Lu<sub>3</sub>CmS<sub>6</sub> (P2<sub>1</sub>/m) was studied in r2SCAN, where its E<sub>f</sub> equals -2.32 eV atom⁻¹.
Pd<sub>2</sub>ScZn (P4/mmm) was studied in r2SCAN, where its E<sub>f</sub> equals -0.79 eV atom⁻¹.
C<sub>8</sub>H<sub>12</sub>ClNO<sub>6</sub> (P-1) was studied in r2SCAN+rVV10, where its E<sub>f</sub> equals -0.30 eV atom⁻¹.
Within r2SCAN, CsH<sub>6</sub>KO<sub>10</sub>STe (P2<sub>1</sub>/c) is found to have an E<sub>f</sub> of -1.40 eV atom⁻¹.
Within r2SCAN, TiNi4P2 (P42/mnm) is found to have an E<sub>f</sub> of -0.72 eV atom⁻¹.
La<sub>2</sub>RhSi (Amm2) was studied in r2SCAN, where its E<sub>f</sub> equals -0.80 eV atom⁻¹.
Cl<sub>5</sub>InMnSr (C2/c) was studied in r2SCAN+U+rVV10, where its E<sub>f</sub> equals -1.83 eV atom⁻¹.
Au<sub>5</sub>Ge<sub>2</sub> (C2/c) was studied in r2SCAN, where its E<sub>f</sub> equals 0.08 eV atom⁻¹.
AuGa<sub>3</sub>Zr<sub>2</sub> (Fmmm) was studied in r2SCAN, where its E<sub>f</sub> equals -0.60 eV atom⁻¹.
Within r2SCAN, Mo<sub>6</sub>TaW<sub>5</sub> (Immm) is found to have an E<sub>f</sub> of -0.06 eV atom⁻¹.
C<sub>13</sub>H<sub>11</sub>CuNO<sub>4</sub> (Cc) was studied in r2SCAN+rVV10, where its E<sub>f</sub> equals -0.29 eV atom⁻¹.
Within r2SCAN+U, F<sub>8</sub>Na<sub>2</sub>PuSr (I-4m2) is found to have an E<sub>f</sub> of -3.73 eV atom⁻¹.